| crystal | symmetry | method | remark | spin polarisation of a current along its best direction [%] | largest altermagnetic splitting [eV] | mean altermagnetic splitting [eV] |
|---|---|---|---|---|---|---|
| rhombohedral Co2Ti3V(PO4)6 | R3, no. 146 | r²SCAN+U | not an altermagnet | 0.00 | 0.00 | 0.000 |